Computed values

We ran PBE+D3(BJ) on hcp lanthanum (P6_3/mmc) and found that its computed band gap is 0.00 eV. In the lab, La (fcc, Fm-3m) shows a band gap of 0 eV (a metal, no gap).
We ran PBE on a neutral tin-site vacancy in tetragonal HfSnSi2O8 (I-4m2) (calculated in a cell of 48 atoms) and found that its mean outward shift of the defect site's first shell of neighbours is 0.126 Å and its largest shift of a host atom is 0.204 Å.